- (111) face of bare iridium, ordered monolayer of the phosphonic acid C6H6F9O3P (R-PO(OH)2 → RPO3H* + ½ H2, R = 1H,1H,2H,2H-perfluorohexyl), 1-molecule cell, 2.62 molecules/nm²: rev-vdW-DF2 (remark: this kind of calculation missed its lab check) monolayer height, measured from the uncoated surface's highest atom to the molecules' highest atom with H omitted 8.9 angstrom
- amorphous SrTiO3 network, reaction Ti-O + H2 → Ti-H + H-O of one molecule with one Ti-O bond, at one 1.79 Å bond picked for a low transition state, with the attacked Ti bonded to 5 O, and the leaving O to 1 Ti and 3 Sr at angles of 108°, 119° and 131° to the bond, with the molecule beside it, before it reacts: r²SCAN+rVV10 (remark: a learned potential made the glass; other bonds change too) QTAIM charge of the attacked Ti center 2.20 e, net atomic charge of the leaving O from Bader analysis -1.30 e, net Bader charge on the reacting molecule's attacking H -0.04 e, transferred-H Bader charge 0.01 e
- single Au adatom on Cu(110) with both in-plane lattice constants reduced by 3%: transition-state theory on r²SCAN+rVV10 (remark: not checked against measurements) rate constant k_hop(25 °C) per path, easiest direction 140000 s⁻¹, rate constant k_hop(100 °C) per path, easiest direction 3.6e+06 s⁻¹, rate constant k_hop(250 °C) per path, easiest direction 1.5e+08 s⁻¹, rate constant k_hop(400 °C) per path, easiest direction 1.2e+09 s⁻¹
- wurtzite AlN (P63mc), hafnium atom occupying an aluminum lattice site next to a silicon atom occupying an aluminum lattice site, charge -1, spin 1/2, about Cs symmetry, nucleus: Al with 4 N at 1.88 to 1.90 Å, 5.29 Å from the atom with the most spin, mean of 2 alike: DD-PBE0 on HSE06 geometries ²⁷Al nuclear quadrupole coupling constant (NQCC) 1.72 MHz, net unpaired spin inside the atomic Voronoi polyhedron 0.004 electrons
- B at the coincidence-lattice interface between Cu(111) and Si-terminated 3C-SiC(111), 1 solute per 0.72 nm², 13:9 surface unit cell match, twist angle 13.9°, SiC strain -1.4% and -1.4%: RPBE (remark: the same calculation in r2SCAN missed its lab check; an idealized interface, with no sites tried inside the SiC; the conductor would break within itself first; includes a transfer of charge that parted faces wouldn't have) Rice-Wang change in work of separation per solute atom, solute on the SiC fracture surface (negative if embrittling) -1.28 eV
- pristine monoclinic HfO2(-111), surface O atom (bonded to 3 Hf, and to Zr of the adsorbate; 0.4 Å below the adsorbate-free surface's top heavy atom) beside intact adsorbed ZrCp(NMe2)3, adsorption density 0.76 nm⁻²: HSE06 ΔSCF on r²SCAN+rVV10 geometries (remark: its lab check passed, but had no case like this) O 1s binding energy (referenced to the vacuum level of the adsorbate-free surface, calibrated to one measured line) 535.16 eV, O 1s chemical shift referenced to the substrate's own O 1s line -0.32 eV
- single Nb atom adsorbed on clean GaN(10-10), not reacted with the substrate: rev-vdW-DF2 (remark: the same calculation in r2SCAN+rVV10 missed its lab check; the intact adatom is only metastable; the program warned about an electronic state) −E_ads, relative to the free atom (positive for stable adsorption) 5.47 eV
- Sn(NMe2)4 adsorbed on fluorinated rutile TiO2(110), with 5.2 terminal F and 5.2 bridging F per nm², undissociated, 0.87 molecules/nm²: rev-vdW-DF2//r²SCAN+rVV10 (remark: not checked against measurements; the gap nearly closes, so it's sensitive to the cell and method; depends on the slab's thickness; the surface is metastable, as it has a lower form) E_ads (negative for stable adsorption) -1.35 eV